At the r²SCAN+D3(BJ) level, a neutral Cs vacancy in CsVBr3 (P63/mmc) (30-atom cell, from the pure elements) (remark: not the ground state; doubtful: it includes the strain energy of another functional's geometry) shows a defect formation enthalpy ΔH_f of 3.29 eV.
According to PBE, a neutral oxygen vacancy defect (VO) (site 2 of 3) in Ta2O5 (C2/m) (28-atom simulation cell, O-rich chemical potentials) has a defect formation enthalpy ΔH_f of 6.01 eV.
At the PBE level, a neutral lithium vacancy defect (VLi) in β-LiAlH4 (60 atoms per supercell, pure elements as reference) (remark: doubtful: it includes the strain energy of another functional's geometry) shows a defect formation enthalpy ΔH_f of 3.58 eV.
At the LDA level, a neutral oxygen vacancy defect (VO) in rhombohedral BiAlO3 (R3c) (40 atoms per supercell, pure elements as reference) (remark: doubtful: it includes the strain energy of another functional's geometry) shows a defect formation enthalpy ΔH_f of 5.02 eV.
At the r²SCAN+D3(BJ) level, a neutral cadmium interstitial (Cd_i) in rocksalt CdS (32-atom simulation cell, S-rich chemical potentials) (remark: doubtful: it includes the strain energy of another functional's geometry) shows a defect formation enthalpy ΔH_f of 4.09 eV.
According to PBEsol+D3(BJ), a neutral oxygen interstitial (O_i) in GeSiO4 (P2_1) (24 atoms per supercell, pure elements as reference) (remark: doubtful: it includes the strain energy of another functional's geometry) has a defect formation enthalpy ΔH_f of 1.27 eV.
At the vdW-DF-cx level, a neutral indium vacancy defect (VIn) in In2AlP3 (P-3m1) (24 atoms per supercell, pure elements as reference) (remark: doubtful: it includes the strain energy of another functional's geometry) shows a defect formation enthalpy ΔH_f of 2.05 eV.
According to PET-OMat-S+D3(BJ) (machine-learned potential), a neutral sulfur vacancy defect (VS) (next to 1 Mg and 3 Sc) in Sc4MgZnS8 (F-43m) (28 atoms per supercell, pure elements as reference) has a defect formation enthalpy ΔH_f of 4.32 eV.